DFT results

Calculations on Pd3NiAu2 [P4/mmm] (spins alternating (001) planes) with BLYP (remark: doubtful: it includes the strain energy of another functional's geometry) yield a relative energy E_rel (FM-initialized state taken as zero) of 8.03 meV per Ni atom. With r2SCAN meta-GGA, we obtain for double perovskite PtNiLa₂O₆ (no spin) a relative energy E_rel (FM-initialized state taken as zero) of 1137 meV per Ni atom. With r2SCAN meta-GGA, we obtain for Ag2NiGeSe4 [I-4] (spins alternating (110) planes) (remark: doubtful: it includes the strain energy of another functional's geometry) a relative energy E_rel (FM-initialized state taken as zero) of 2.01 meV per Ni atom. Calculations on PbNiK₂O₄ [P2/m] (no spin) with PBEsol+U (remark: doubtful: it includes the strain energy of another functional's geometry) yield a relative energy E_rel (FM-initialized state taken as zero) of 1713 meV per Ni atom.